First-principles data

r2SCAN gives W (Im-3m) (shear plane (110), shear direction [001], remaining stresses zero) a strain energy (at 1.4% shear strain) of 1.5 meV/atom, a strain energy (at 3.5% shear strain) of 9.5 meV/atom, a strain energy (at 7% shear strain) of 36.7 meV/atom, a strain energy (at 10.5% shear strain) of 81.2 meV/atom, a strain energy (at 14% shear strain) of 140.7 meV/atom and a strain energy (at 17.5% shear strain) of 211.9 meV/atom. r²SCAN+rVV10 with HSE06 band edges gives gold incorporated on the tungsten sublattice (Au_{W}) in 2H-WSe2 (optimal growth conditions for doping, Au at -0.18 eV and W at -1.83 eV on a chemical-potential scale where the pure elements are 0) (remark: not checked against measurements) a formation energy with Fermi level at valence band top (charge +1) of 3.47 eV, a formation energy with Fermi level at valence band top (charge 0) of 3.77 eV, a formation energy with Fermi level at valence band top (charge -1) of 4.65 eV, a formation energy with Fermi level at valence band top (charge -2) of 5.89 eV, a formation energy with Fermi level at valence band top (charge -3) of 7.62 eV and a formation energy with Fermi level in mid gap of 3.77 eV. HSE06-D3//r²SCAN+rVV10 gives Br2 adsorbed on bare α-Al2O3(0001) (coverage 0.73 per nm², intact) (remark: not checked against measurements) an adsorption energy (negative if bound) of -0.73 eV. r²SCAN+rVV10 gives one chlorine atom on defect-free free-standing hexagonal bilayer SiO2 (at the transition state for permeation) a deformation energy of the sheet of 0.24 eV and a net spin moment of 1 μB. HSE06-D3(BJ)//r²SCAN+rVV10 predicts that the reaction O-H* + BMe3 → O-BMe2* + CH4 (first ligand exchange) on α-cristobalite SiO2(101) surface with 4.9 single silanol groups/nm² (slab area 1.63 nm² per cell) has a lowest unoccupied level of the slab (after the step, with any gaseous product gone, relative to vacuum) of -1.29 eV. transition-state theory on rev-vdW-DF2//r²SCAN+rVV10 predicts that butylphosphonic acid adsorbed on non-crystalline RuO2 skin on Ru(0001) carrying 3.8 OH groups per nm² (native oxide of ruthenium, modelled) (10 Pa gas pressure, 1.57 nm² cell) (remark: not checked against measurements; a lower, reacted state exists; its electronic state is in doubt; one patch of a glass that a learned potential made) has a log10 of the equilibrium fractional coverage by the intact molecule, ignoring reactions (250 °C) of -0.4. r²SCAN+rVV10 gives wurtzite Al0.75Sc0.25N with C and O substituting for 4.17% and 4.17% of the anions, respectively (fully relaxed, single Al36Sc12C2N44O2 SQS, single domain) a clamped-ion piezoelectric constant e33 of -0.46 C/m², an internal-strain part of the piezoelectric constant e33 of 2.96 C/m² and a clamped-ion elastic constant C33 of 379 GPa. r2SCAN predicts that an O atom (bonded to 2 In and 2 Ga; 3.70 Å from the defect) at interstitial H (charge -1; as H on metal; nearest metals Ga at 1.8 Å, In at 2.0 Å, In at 2.7 Å, In at 3.1 Å and In at 3.4 Å) in a-In-Ga-O (cation ratio In:Ga = 1:1) (remark: such values missed their lab check; a learned potential made the glass; usually not the lowest form at this charge; includes a lasting rearrangement of the glass) has a quadrupole coupling C_Q of ¹⁷O of 2.45 MHz and a field-gradient asymmetry η of 0.49. one-shot HSE06 on r²SCAN+rVV10 orbitals and geometries gives a free-standing (-111) film of 5 cation layers cut from monoclinic (P21/c) HfO2 (with 1 H2O taken up on each face per 44 Å² cell) (remark: this method missed its lab check; sensitive to the arrangement of H; the k-mesh can miss a band edge) an ionisation energy (from the bulk band edge, mean of both faces) of 7.19 eV. detailed balance with unit sticking on r²SCAN+rVV10//rev-vdW-DF2 predicts that PF3/RuSi(110) (CsCl-type, Ru/Si-terminated) (remark: the same calculation in rev-vdW-DF2 missed its lab check on binding energies) has a log10 of the desorption rate constant in s⁻¹ (200 °C) of -2.5, a log10 of the desorption rate constant in s⁻¹ (300 °C) of 0.8 and a log10 of the desorption rate constant in s⁻¹ (400 °C) of 3.1. transition-state theory on r²SCAN+rVV10 gives the reaction AlHMe2 → AlMe2* + H* (AlHMe2 = hydridodimethylaluminium) on Cu (111), bare (10 Pa gas pressure, 0.88 nm² cell) (remark: this method missed its lab check on sticking probabilities; assumes that the H is carried off; no saddle was found) a log10 of the net rate per site in s⁻¹, ignoring competing reactions (150 °C) of 4.5, a log10 of the net rate per site in s⁻¹, ignoring competing reactions (250 °C) of 4.5, a log10 of the net rate per site in s⁻¹, ignoring competing reactions (350 °C) of 4.4 and a log10 of the net rate per site in s⁻¹, ignoring competing reactions (450 °C) of 4.4. r²SCAN ΔSCF gives the nitrogen–oxygen complex (N_{C}–O_{i}) in 4H-SiC (4H polytype, charge -1, on the C site with 4 Si at 1.89 Å, atom: Si with 1 O at 1.69 Å, 3 C at 1.92 to 1.94 Å and 1 N at 2.07 Å, 1.7 Å from the defect) (remark: such values missed their lab check; the frozen core may make Si's shifts 10 to 20% too large) a core-level Si 2p binding-energy shift (relative to the same site in the perfect crystal) of 0.05 eV, a core-level Si 2p binding-energy shift (relative to the mean over Si's sites in the perfect crystal) of 0.07 eV, an initial-state part of the Si 2p shift (relative to the same site in the perfect crystal) of 0.03 eV and a final-state (screening) part of the Si 2p shift (relative to the same site in the perfect crystal) of 0.02 eV. HSE06 gives a germanium vacancy (V_{Ge}) in rutile GeO2 (P4_2/mnm) (charge -1, spin 1/2, about Cs symmetry, nucleus: O with 1 O at 1.33 Å and 2 Ge at 1.93 to 2.03 Å, 1.33 Å from the atom with the most spin) (remark: the state is in doubt) an isotropic ¹⁷O hyperfine coupling a of -18.9 MHz, an axial ¹⁷O hyperfine coupling b (A∥ = a + 2b) of -30.4 MHz, a quadrupole coupling eQVzz/h of ¹⁷O of -12.7 MHz, a field-gradient asymmetry η of 0.60, a net spin on the atom (in its Voronoi cell) of 0.152 electrons and a net s spin on the atom (in its PAW sphere) of 0.003 electrons. harmonic transition-state theory on optB88-vdW//rev-vdW-DF2 predicts that the decomposition of surface-bound CF3CHO to surface-bound CF3CO and hydrogen adatom on Ir(211) (remark: the same calculation in rev-vdW-DF2 missed its lab check on barriers) has a log10 of the forward rate constant in s⁻¹ (200 °C) of 10.6, a log10 of the forward rate constant in s⁻¹ (300 °C) of 11.0, a log10 of the forward rate constant in s⁻¹ (400 °C) of 11.4, a log10 of the backward rate constant in s⁻¹ (300 °C, per site at unit coverages) of 5.6 and a log10 of the reaction probability per collision from the gas (300 °C) of 0.0. PBEsol on r²SCAN+rVV10 geometries predicts that an Gd_Hf + V_O complex at the (010)-plane 180° domain wall in Pca2₁ orthorhombic Hf0.5Zr0.5O2 (opposite sign of tetragonal distortion in the two domains, no polar-layer offset, local Pbca structure, cations layered along [001], defect of charge +1 at fractional coordinates (0, 0, 0) and (0.25, -0.25, 0.25) of the paraelectric parent, 3-coordinated oxygen site, wall area 53 Å² per defect, oxygen crosses the cation plane as the wall moves) (remark: not checked against measurements) has a barrier for the same area of wall without the defect of 0.729 eV. r2SCAN gives As on N's site next to a vacancy of Ga in wurtzite GaN (P63mc) (net spin 1 μB at charge -2 and 0 μB at charge -3) (remark: one charge would lose its carrier to a band; such values missed their lab check) an emission width at 0 K (hole capture at charge -3) of 0.34 eV. LAK on r²SCAN geometries predicts that an O atom (bonded to 2 Ga and 1 Zn at 1.82 to 1.96 Å) in amorphous InGaZnO4 of low density (5.53 g/cm³) (defect-free, quenched sample 8) (remark: such values missed their lab check; a learned potential made the glass) has a quadrupole coupling C_Q of ¹⁷O of 3.96 MHz. LDA predicts that few-layer MoSe2 (N = 3, stacking order AbA BcB CbC) (bottom-up stacking notation, uppercase anions) (remark: not checked against measurements) has a mean electrostatic potential at layer 2's atoms minus layer 1's (from the bottom) of -51.7 mV and a mean electrostatic potential at layer 3's atoms minus layer 2's (from the bottom) of -16.1 mV. PBEsol gives cadmium as a solute on the (111) face of Pd (Fm-3m) (unreconstructed vicinal (557), A-type steps, 13.4 Å terraces, Cd substituting for a step-edge Pd atom, one per 8.2 Å of step length) a height above the unrelaxed step edge of 0.06 Å, an offset from the unrelaxed step edge towards the lower terrace of -0.01 Å and a shortest Cd-Pd distance of 2.77 Å. ωB97X-D3(BJ) gives gaseous SbH2(SMe) (name: dihydrido(methanethiolato)antimony) a zero-point energy of 1.458 eV, a lowest harmonic wavenumber of 166 cm-1 and a highest harmonic wavenumber of 3164 cm-1. scalar-relativistic r²SCAN predicts that an isolated pair of neutral Ni and Tl atoms (lowest electronic state found, relative to the separate atoms) (remark: not checked against measurements; lacks spin-orbit coupling, which matters here) has an interaction energy (1 Å apart) of 185.4 eV, an interaction energy (1.1 Å apart) of 118.5 eV, an interaction energy (1.2 Å apart) of 75.77 eV, an interaction energy (1.3 Å apart) of 48.10 eV, an interaction energy (1.4 Å apart) of 30.35 eV and an interaction energy (1.5 Å apart) of 18.61 eV. PBEsol on r²SCAN geometries predicts that lanthanum diffusion by exchange with a vacancy in TiSi2 (Fddd) (substituting for Si, as a complex with a vacant Si site, axes ordered a < b < c) (remark: not checked against measurements; may not be converged with the cell's size) has a solute-vacancy binding energy (positive if they attract) of 1.93 eV. ωB97M-V/SMD//B3LYP-D4 gives the first transition state in the aqueous oxidation of the Si-Si bond of Si(OH)3-SiH3 (a cluster model of silicon) by HO2⁻ (6 further explicit waters, etchant at 1 mol/L, multistep oxidation; at this point: Si-O forms) a Si-Si Wiberg bond order (bond to the leaving group) of 0.89, an intrinsic atomic orbital charge on the central Si of 1.52 e, an intrinsic atomic orbital charge on the leaving Si of 0.28 e and a Si-O Wiberg bond order (forming bond) of 0.18. rev-vdW-DF2 gives the surface reaction cyclo[CCCH2CH2CHCHCHCH2](ads) → cyclo[CCCH2CHCHCHCHCH2](ads) + H(ads) on IrAl(110) with mixed Al/Ir termination (remark: not checked against measurements) a reaction energy (each species adsorbed separately) of -0.54 eV.